formula	space group	case	theory	phonon frequency below which 90% of the heat is carried [cm⁻¹]
B₄Bi₂Cu₅O₁₄	No. 2	at 300 K	r2SCAN	200
BaO₆P₂	No. 14	at 600 K	r2SCAN	887